DFT-HSE06 predicts that P_O in alpha-quartz SiO2 (P3221) (charge +1, spin 1, about C1 symmetry, nucleus: O with 2 Si at 1.59 to 1.62 Å, 3.09 Å from the atom with the most spin) (remark: the ground state is unsure) has a net p spin on the atom (in its PAW sphere) of 0.028 electrons.
DFT-HSE06 predicts that Al_Hf-N_O in monoclinic HfO2 (charge +1, spin 1/2, on the O site with 3 Hf at a mean 2.08 Å, about C1 symmetry, nucleus: N with 1 O at 1.37 Å, 1 Al at 1.88 Å and 1 Hf at 2.14 Å, part of the defect and with the most spin) (remark: this charge is never the stable one) has a net p spin on the atom (in its PAW sphere) of 0.522 electrons.
DFT-HSE06 gives Ga_Al in sapphire (Al2O3) (charge +1, spin 1/2, about C1 symmetry, nucleus: O with 4 Al at 1.89 to 2.08 Å, 2.4 Å from the atom with the most spin) a net p spin on the atom (in its PAW sphere) of 0.256 electrons.